DFT results

When CdNi$_{3}$Ge$_{4}$O$_{8}$ (Pm) is calculated with r2SCAN+rVV10 (remark: not the ground state), the net magnetization is 0.38 Bohr magnetons per atom. We ran MACE-MPA-0 (machine-learned potential) on MoZrHf$_{2}$N$_{4}$ (P3m1) (at a pressure of 10 GPa) and found that its volume per atom is 11.4 Å3/atom. We ran SevenNet-l3i5 (machine-learned potential) on PbSi5N8 (R-3m) (+1.5% biaxial strain in the (0001) plane) and found that its volume per atom is 9.9 Å3/atom. When AgW$_{4}$Ta$_{3}$ (Pm) (under uniaxial strain of +1% in the [010] direction) is calculated with EAM (force field), the strain energy E$_{s}$ is 1.485 meV/atom and the axial stress under uniaxial loading (tensile positive) is 2.787 GPa. We ran PET-OMAD-S (machine-learned potential) on wurtzite BP (P63mc) and found that its min. optical phonon freq. at Γ (imag. as negative) is 189.8 1/cm. When fluorite-type CoSi2 (Fm-3m) is calculated with PBE, the D(E) averaged from about 0.2 eV below to about 0.2 eV above E$_{F}$ is 0.350 states/eV per atom, the average band velocity magnitude at E$_{F}$ is 7.363 10⁵ m/s, the Hill-averaged shear modulus G$_{H}$ is 66.19 GPa, the polycrystalline Young's modulus (Hill) is 176.8 GPa, the elastic constant C$_{11}$ is 238.0 GPa and the elastic constant C$_{12}$ is 149.5 GPa. Measurements on it find a Young's modulus of 160 GPa, a C11 of 225 GPa (single crystal, 298 K, ultrasonic) and a C12 of 138 GPa (single crystal, 298 K, ultrasonic). We ran rSCAN on a sheet of InSe (indium monoselenide) (in-plane ε$_{xx}$ = ε$_{yy}$ = +2.4%) and found that its electron affinity χ is 4.78 eV. When V$_{2}$Se$_{2}$Te (R3m) is calculated with MACE-MPA-0 (machine-learned potential) (remark: doubtful: it includes the strain energy of another functional's geometry), the ΔH$_{f}$ is -0.46 eV/atom. We ran PBE on NbVN2 (P3m1) (+2% uniaxial strain along [1-100]) and found that its a-axis length is 3.146 Å, its lattice constant c is 5.698 Å, its ρ is 5.936 g/cc, its average nearest-neighbour interatomic distance is 1.910 Å, its shortest V–neighbor distance in the first coordination shell is 1.844 Å and its longest V bond length in the first coordination shell is 1.947 Å. We ran r2SCAN+rVV10 on ordered CdSe$_{0.25}$Te$_{0.75}$ (P3m1) and found that its electron band mass is 0.09 mₑ. When Ta$_{5}$HfC$_{6}$ (C2/m) is calculated with SevenNet-0 (machine-learned potential), the ΔH$_{f}$ is -0.72 eV/atom. When SnInLi$_{2}$ (Fm$\bar{3}$m) is calculated with r2SCAN, the D(E) averaged from about 0.2 eV below to about 0.2 eV above E$_{F}$ is 0.250 states/eV per atom. We ran PET-OMAD-S (machine-learned potential) on Cd$_{5}$SSe$_{2}$Te$_{2}$ (R3m) and found that its Hill-averaged shear modulus G$_{H}$ is 14.89 GPa, its polycrystalline Young's modulus (Hill) is 40.39 GPa, its elastic constant C$_{11}$ is 70.63 GPa, its elastic constant C$_{12}$ is 36.35 GPa, its elastic constant C$_{13}$ is 32.42 GPa and its elastic constant C$_{33}$ is 77.84 GPa. We ran r2SCAN on Co$_{2}$SrP$_{2}$ (I4/mmm) (under uniaxial strain of +1.6% in the [001] direction) and found that its net magnetization is 0.16 Bohr magnetons per atom. We ran PBE+D3(BJ) on In (indium) (R$\bar{3}$m) (remark: doubtful) and found that its D(E) averaged from about 0.4 eV below to about 0.4 eV above E$_{F}$ is 0.433 states/eV per atom. When Ga$_{6}$PdMg (P4/mmm) is calculated with PBE, the D(E) averaged from about 0.2 eV below to about 0.2 eV above E$_{F}$ is 0.308 states/eV per atom.